Computed values

Task: estimate the TASK result for defect complex of N_O and H near the interface of amorphous Al2O3 on amorphous In3GaZn2O8 (0.1 Å into the amorphous In3GaZn2O8 from interface 1) (remark: one site in one model; a metastable level in HSE06; the glass itself may hold the carrier; includes a wider rearrangement of the stack; the same calculation in HSE06 missed its lab check).
Answer: transition level above valence band of amorphous In3GaZn2O8 (+2/+1) 1.46 eV

Q: What does HSE give for C_O defect near the interface between amorphous HfO2 and the amorphous In3GaZn2O8 beneath it (0.5 Å into the amorphous In3GaZn2O8 from interface 1) (remark: one site in one model; one charge is only metastable; the glass itself may hold the carrier; includes a wider rearrangement of the stack; this method missed its lab check)?
A: The transition level above valence band of amorphous In3GaZn2O8 (+4/+3) is 2.66 eV, the transition level above valence band of amorphous In3GaZn2O8 (+2/-2) is 2.96 eV, the transition level above valence band of amorphous In3GaZn2O8 (+1/0) is 2.67 eV and the transition level above valence band of amorphous In3GaZn2O8 (0/-1) is 2.80 eV.